DFT results

* rhombohedral CoIr2Ti4(10-11) (space group R-3m), 10.9 Å slab: GGA-PBEsol density of electronic states g(E) within roughly 0.2 eV on either side of the Fermi level 1.002 states/eV per atom, largest atomic spin magnetic moment 0.000 Bohr magnetons